Calculated properties

cubic ordered Ta0.75Nb0.25C in Pm-3m, no. 221
functional: PW91
remark: doubtful: it includes the strain energy of another functional's geometry
ΔH_mix relative to TaC (Fm-3m) and NbC (Fm-3m): -2.446 meV atom⁻¹